Calculated properties

formula, space group, case, functional, result, experiment
NiRu2, No. 194, -, SevenNet-l3i5 (machine-learned potential), "second-order elastic constant C44 64.77 GPa; ν (Hill average) 0.341; speed of sound (longitudinal, polycrystalline) 5.568 km/s; transverse wave speed cT in a polycrystalline solid 2.735 km/s; Debye temperature derived from elastic moduli 385.4 K", -
AlBAs2, No. 160, on the lattice of AlBP2, SevenNet-l3i5 (machine-learned potential), "second-order elastic constant C44 23.66 GPa; ν (Hill average) 0.385; speed of sound (longitudinal, polycrystalline) 5.632 km/s; transverse wave speed cT in a polycrystalline solid 2.434 km/s; Debye temperature derived from elastic moduli 328.0 K", -
2H-SnS2, No. 164, -, PET-OMAD-S+D3(BJ) (machine-learned potential), second-order elastic constant C44 16.19 GPa; ν (Hill average) 0.254, -
AlGa2Sb3, No. 156, -, MACE-MPA-0+D3(BJ) (machine-learned potential), second-order elastic constant C44 22.22 GPa, -
ordered GaAs0.8Sb0.2, No. 119, -, GFN1-xTB (tight binding), second-order elastic constant C44 33.49 GPa, -
Ru5NbTa2Ti2, No. 123, -, SevenNet-0 (machine-learned potential), "second-order elastic constant C44 36.29 GPa; ν (Hill average) 0.432; speed of sound (longitudinal, polycrystalline) 4.917 km/s; transverse wave speed cT in a polycrystalline solid 1.702 km/s; Debye temperature derived from elastic moduli 230.8 K", -
GdLaO2Te, No. 156, -, MACE-MPA-0 (machine-learned potential), "second-order elastic constant C44 52.05 GPa; ν (Hill average) 0.289; speed of sound (longitudinal, polycrystalline) 4.489 km/s; transverse wave speed cT in a polycrystalline solid 2.446 km/s; Debye temperature derived from elastic moduli 293.1 K", -
bcc Ta, -, -, DFT (PBEsol), second-order elastic constant C44 86.33 GPa, "C44 = 81.82 GPa (single crystal, 300 K)"
Sr2AlNbO6, P4/mmm, -, MACE-MPA-0 (machine-learned potential), second-order elastic constant C44 97.08 GPa, -
GaAlCu2O4, No. 164, -, SevenNet-l3i5+D3(BJ) (machine-learned potential), "second-order elastic constant C44 29.78 GPa; ν (Hill average) 0.332; speed of sound (longitudinal, polycrystalline) 6.718 km/s; transverse wave speed cT in a polycrystalline solid 3.373 km/s; Debye temperature derived from elastic moduli 514.2 K", -
Nb2PbBaO6, No. 123, -, MACE-MPA-0 (machine-learned potential), "second-order elastic constant C44 41.14 GPa; ν (Hill average) 0.348; speed of sound (longitudinal, polycrystalline) 5.751 km/s; transverse wave speed cT in a polycrystalline solid 2.777 km/s; Debye temperature derived from elastic moduli 384.1 K", -
InGa2PBi2, No. 119, -, PET-MAD-S 1.6 (machine-learned potential), second-order elastic constant C44 30.14 GPa, -
NbC, No. 225, on the lattice of VC, DFT (PBE), "second-order elastic constant C44 227.8 GPa; ν (Hill average) 0.286; speed of sound (longitudinal, polycrystalline) 11.00 km/s; transverse wave speed cT in a polycrystalline solid 6.020 km/s; Debye temperature derived from elastic moduli 961.3 K", "unstrained NbC (NaCl type, Fm-3m): Debye temperature = 740 K (from elastic constants); unstrained NbC (cubic, Fm-3m): Poisson's ratio = 0.22 (293 K)"
MgCdSn2O6, R3, -, PET-MAD-S 1.6 (machine-learned potential), second-order elastic constant C44 54.30 GPa, -
CaSeO4, No. 180, -, MACE-MPA-0 (machine-learned potential), "second-order elastic constant C44 25.95 GPa; ν (Hill average) 0.290; speed of sound (longitudinal, polycrystalline) 5.706 km/s; transverse wave speed cT in a polycrystalline solid 3.104 km/s; Debye temperature derived from elastic moduli 399.4 K", -
Hf2ZrC2N, P-3m1, -, MACE-MPA-0 (machine-learned potential), "second-order elastic constant C44 186.5 GPa; ν (Hill average) 0.215; speed of sound (longitudinal, polycrystalline) 6.877 km/s; transverse wave speed cT in a polycrystalline solid 4.142 km/s; Debye temperature derived from elastic moduli 588.2 K", -